formula & symmetry & case & functional & remark & result \\
\hline
trigonal Sn₃GeS₄Se₄ & P3m1 & two-dimensional crystal, 1-layer-thick film & LDA & - & hole mass (harmonic mean over directions) 0.948 m_e \\
tetragonal CdTeMoO₆ & P4̄2₁m & - & optB88-vdW & - & hole mass (harmonic mean over directions) 1.851 m_e \\
tetragonal SnHfSi₂O₈ & I4̄m2 & - & LAK & - & hole mass (harmonic mean over directions) 2.268 m_e \\
NaLiTaNbO6 & R3 & - & PBEsol & - & hole mass (harmonic mean over directions) 2.748 m_e; energy of mixing from Li2TaNbO6 and Na2TaNbO6 in the R3 structure 17.36 meV/atom \\
monoclinic TiZrBiNaO₆ & Cm & - & PBEsol+U & doubtful & hole mass (harmonic mean over directions) 1.742 m_e \\
tetragonal Ge₂CO₂ & I4̄m2 & two-dimensional crystal, 1-layer-thick film & PBE+D3(BJ) & doubtful & hole mass (harmonic mean over directions) 0.667 m_e \\
tetragonal Zn₅S₄Te & I4̄m2 & - & LDA & - & hole mass (harmonic mean over directions) 0.458 m_e \\
orthorhombic Sn₂GeSiN₄ & Pma2 & - & PBE & - & hole mass (harmonic mean over directions) 0.690 m_e \\
monoclinic Al₂Ga₂InScN₆ & Cm & - & r2SCAN & - & hole mass (harmonic mean over directions) 1.461 m_e; energy of mixing from ScGa3Al2N6 and ScIn3Al2N6 in the Cm structure 20.74 meV/atom \\
monoclinic FeMnS₂O₈ & C2/m & - & PBE+U & doubtful & hole mass (harmonic mean over directions) 7.339 m_e \\
monoclinic GeSnSiN₄ & Cm & - & LDA & doubtful & hole mass (harmonic mean over directions) 0.956 m_e \\
Zn2SnGeO6 & R3 & - & LDA & - & hole mass (harmonic mean over directions) 2.256 m_e \\
tetragonal In₂NaKTe₄ & I422 & - & r2SCAN & - & hole mass (harmonic mean over directions) 0.576 m_e; energy of mixing from KInTe2 and NaInTe2 in the I4/mcm structure 5.719 meV/atom \\
orthorhombic BiSeI & Pnma & - & PBEsol & doubtful & hole mass (harmonic mean over directions) 0.663 m_e \\
orthorhombic ZrTiSrBaO₆ & Pmmm & - & PBEsol & - & hole mass (harmonic mean over directions) 1.230 m_e; highest zone-centre vibration of the computed cell 778.1 cm⁻¹ \\
Mg2ZnCd3O6 & Cm & - & PBEsol & - & hole mass (harmonic mean over directions) 0.536 m_e; energy of mixing from MgZn2O3 and MgCd2O3 in the Cm structure 10.07 meV/atom \\
orthorhombic CdRb₂ICl₃ & Immm & - & PBE & - & hole mass (harmonic mean over directions) 0.784 m_e \\
trigonal AgScP₂S₆ & P3̄1c & two-dimensional crystal, 1-layer-thick film & LDA & - & hole mass (harmonic mean over directions) 0.782 m_e \\
spinel Al₂MgSe₄ & - & - & PBEsol & - & hole mass (harmonic mean over directions) 0.615 m_e; shear modulus (Hill average) 27.23 GPa; Young's modulus (Hill average) 72.17 GPa; elastic constant C11 86.90 GPa; elastic constant C12 59.75 GPa; elastic constant C44 43.26 GPa \\
rhombohedral Si₃Ge₃N₈ & R3̄m & - & PBE+D3(BJ) & - & hole mass (harmonic mean over directions) 0.821 m_e \\
Sb6SSe4Te4 & Cm & sheet, 2 layers & LDA & - & hole mass (harmonic mean over directions) 0.450 m_e \\
triclinic SrCsI₃ & P1 & - & PBE & doubtful & hole mass (harmonic mean over directions) 1.552 m_e \\
monoclinic Sn₃S₂Se₄ & C2/m & - & r2SCAN & doubtful & hole mass (harmonic mean over directions) 0.475 m_e \\
monoclinic Zn₂CdMgSe₃S & Cm & - & LDA & - & hole mass (harmonic mean over directions) 0.281 m_e; energy of mixing from MgCdZn2Se4 and MgCdZn2S4 in the Cm structure -5.178 meV/atom \\
rhombohedral ZrHgS₃ & R3̄c & - & WC & - & hole mass (harmonic mean over directions) 0.536 m_e \\
orthorhombic Ge₂SSe & Pmc2₁ & two-dimensional crystal, N = 3 layers & rev-vdW-DF2 & - & hole mass (harmonic mean over directions) 0.414 m_e \\
MnCdV2O7 & C2 & - & PBE & - & hole mass (harmonic mean over directions) 2.353 m_e; shear modulus (Hill average) 20.14 GPa; Young's modulus (Hill average) 55.79 GPa; highest zone-centre vibration of the computed cell 833.7 cm⁻¹; largest spin moment on one atom 3.896 μB; energy of mixing from Mn2V2O7 and Cd2V2O7 in the C2/m structure 0.992 meV/atom \\
TiSiO4 & I41md & - & PBEsol & - & hole mass (harmonic mean over directions) 1.539 m_e; highest zone-centre vibration of the computed cell 873.5 cm⁻¹ \\
BN & P-6m2 & sheet, 5 layers & rev-vdW-DF2 & - & hole mass (harmonic mean over directions) 2.117 m_e \\
trigonal PbGe₂Si₃C₆ & P31m & - & GFN1-xTB (tight binding) & - & hole mass (harmonic mean over directions) 0.869 m_e; shear modulus (Hill average) 107.1 GPa; Young's modulus (Hill average) 266.9 GPa; highest zone-centre vibration of the computed cell 731.6 cm⁻¹; Poisson's ratio (Hill average) 0.246; longitudinal speed of sound in a polycrystal 7.480 km/s \\
Sn2GeSi2CN8 & Pm & - & LAK & - & hole mass (harmonic mean over directions) 1.819 m_e \\
tetragonal Rb₂FCl & P4/mbm & - & PBE & doubtful & hole mass (harmonic mean over directions) 1.490 m_e \\